BaSr2Ti2SnO9 (space group P3m1), +1% biaxial strain in the (11-20) plane by PBE -> lattice constant a 5.721 Å, lattice constant c 7.051 Å, density 5.621 g/cm³, mean distance to the nearest neighbour 2.129 Å, shortest distance from Ba to its first shell of neighbours 2.827 Å, longest distance from Ba to its first shell of neighbours 2.969 Å